Computed values

orthorhombic Pb$_{2}$GeSn [Pmm2, orthorhombic]
functional: HSE06
average DOS within approximately ±0.2 eV of the Fermi level: 0.200 states/eV per atom

CsSnTeS2 [P1]
functional: r²SCAN-L
ΔE$_{f}$: -0.73 eV atom⁻¹